DFT results

- the reaction Zn(C2H5)2* + MoO2F2* → Zn(C2H5)2F* + MoO2F* on Mo(110): harmonic transition-state theory on optB88-vdW//rev-vdW-DF2 (remark: the same calculation in rev-vdW-DF2 missed its lab check on barriers; a bond is so stretched that an adsorbate may be little more than its pieces; a lower path, on which other bonds change too, may exist; only an estimate, as no saddle converged) log10 of the reverse rate constant in s⁻¹ at 300 °C, per site at unit coverages 6.8
- CNH2* → NH2* + C* on Si-terminated TiSi2(111) in the C54 structure: harmonic transition-state theory on rev-vdW-DF2 (remark: this method missed its lab check on barriers; the surface itself rearranges) log10 of the reverse rate constant in s⁻¹ at 300 °C, per site at unit coverages -0.5
- reaction Ni(CH2CHCH2)(Cp)* → Ni(Cp)* + CH2CHCH2* on Al/Ni-terminated NiAl(110): harmonic transition-state theory on RPBE//rev-vdW-DF2 (remark: DFT didn't follow the whole path) log10 of the reverse rate constant in s⁻¹ at 300 °C, per site at unit coverages -9.1, log10 of the reactive sticking probability at 300 °C -22.1
- the reaction H2O* + O* → 2 OH* on Si-terminated tetragonal MoSi2(112): harmonic transition-state theory on rev-vdW-DF2 (remark: this method missed its lab check on barriers) log10 of the reverse rate constant in s⁻¹ at 300 °C, per site at unit coverages 1.2
- surface reaction Al(acac)Cl(ads) → Al(acac)(ads) + Cl(ads) on CoAl(110) (Al/Co-terminated), acac: acetylacetonate: harmonic transition-state theory on rev-vdW-DF2 (remark: this method missed its lab check on barriers) log10 of the reverse rate constant in s⁻¹ at 300 °C, per site at unit coverages 10.2
- scission of SiClI3* into SiClI2* and I* on the (100) face of the δ phase of Ni2Si terminated by Ni (axes b < a < c): harmonic transition-state theory on r²SCAN+rVV10//rev-vdW-DF2 (remark: the same calculation in rev-vdW-DF2 missed its lab check on barriers; a bond is so stretched that an adsorbate may be little more than its pieces; the saddle has no imaginary mode on a rigid slab; the barrier may be too low, as DFT didn't follow the whole path; the saddle is mainly another motion than the bond's breaking) log10 of the reverse rate constant in s⁻¹ at 300 °C, per site at unit coverages -8.4
- *Al(CH3)3Br + *TiBr3 → *Al(CH3)2Br + *Ti(CH3)Br3 on Al-terminated Al3Ti(110): harmonic transition-state theory on optB88-vdW//rev-vdW-DF2 (remark: the same calculation in rev-vdW-DF2 missed its lab check on barriers; an adsorbate has partly split; close to its periodic image, so may depend on the cell's size; the saddle is only one stage's, and another may be higher; DFT didn't follow the whole path) log10 of the reverse rate constant in s⁻¹ at 300 °C, per site at unit coverages 7.7
- the reaction SiH4* → SiH3* + H* on Si-terminated MnP-type RhSi(011) (axes b < a < c): harmonic transition-state theory on RPBE//rev-vdW-DF2 log10 of the reverse rate constant in s⁻¹ at 300 °C, per site at unit coverages 5.1, log10 of the reactive sticking probability at 300 °C -4.0
- MoO(NH)(OH)Cl2* → Mo(NH)(OH)Cl2* + O* on the Mo/N-terminated β-Mo2N(001) surface: harmonic transition-state theory on RPBE//rev-vdW-DF2 (remark: the program warned about an electronic state) log10 of the reverse rate constant in s⁻¹ at 300 °C, per site at unit coverages 2.7
- elementary step IrF* → Ir* + F* on Ir(111) in the presence of 16.5 preadsorbed Si* per nm², A = 1.03 nm²: harmonic transition-state theory on optB88-vdW//rev-vdW-DF2 (remark: the same calculation in rev-vdW-DF2 missed its lab check on clean surfaces' barriers; the surface itself rearranges; the layer has a lower arrangement that the search missed; the barrier may be far too high, as the path may not begin at the reactant's lowest pose; counts from the reactant's rearranged layer; the top may be too high, as its layer is in a higher form than the reactant's; the layer is metastable) log10 of the reverse rate constant in s⁻¹ at 300 °C, per site at unit coverages -6.5
- reaction Pt(CH3)2(cod)* → Pt(CH3)2* + cod* on Si-terminated PtSi(011) (axes b < a < c), cod: 1,5-cyclooctadiene: harmonic transition-state theory on optB88-vdW//rev-vdW-DF2 (remark: the same calculation in rev-vdW-DF2 missed its lab check on barriers; a pose with a barely broken bond is lower; it probably has a faster way to split; DFT didn't follow the whole path; the saddle is mainly another motion than the bond's breaking) log10 of the reverse rate constant in s⁻¹ at 300 °C, per site at unit coverages -4.3
- Ti(NH2)(HI)I3* dissociation into Ti(NH2)I3* and HI* on the N/Ti-terminated TiN(100) surface: harmonic transition-state theory on rev-vdW-DF2 (remark: this method missed its lab check on barriers; the path may rise further; only an estimate, as no saddle converged) log10 of the reverse rate constant in s⁻¹ at 300 °C, per site at unit coverages 1.5
- NH3* + O* → NH2* + OH* on Rh(211): harmonic transition-state theory on RPBE//rev-vdW-DF2 log10 of the reverse rate constant in s⁻¹ at 300 °C, per site at unit coverages 2.6
- the reaction CCCC(CF2)O* → CCCC(CF)O* + F* on Al-terminated θ-CuAl2(001): harmonic transition-state theory on RPBE//rev-vdW-DF2 (remark: the surface itself rearranges) log10 of the reverse rate constant in s⁻¹ at 300 °C, per site at unit coverages -5.4
- cyclo[CH2CH2CH2CH2CH2CH2CH2CH2]* → cyclo[CH2CH2CH2CH2CH2CH2CH2CH]* + H* on Si-terminated IrSi(011) (b < a < c): harmonic transition-state theory on RPBE//rev-vdW-DF2 log10 of the reverse rate constant in s⁻¹ at 300 °C, per site at unit coverages 2.6, log10 of the reactive sticking probability at 300 °C -16.0
- C2H6* → 2 CH3* on Si-terminated CoSi2(111): harmonic transition-state theory on RPBE//rev-vdW-DF2 (remark: only an estimate, as no saddle converged) log10 of the reverse rate constant in s⁻¹ at 300 °C, per site at unit coverages -6.3, log10 of the reactive sticking probability at 300 °C -22.5